Computed values

optB88-vdW//rev-vdW-DF2 predicts that c-[C(C(C)(CH3))CCC(CH2)CHCH] adsorbed on Ru(0001) (remark: the same calculation in rev-vdW-DF2 missed its lab check) has a formation energy (against CH4(g) and H2(g)) of 9.04 eV.